Simulation summary

Within GGA-PBEsol, SnCO4 (P4/nbm) is found to have a calculated bandgap of 0.00 eV.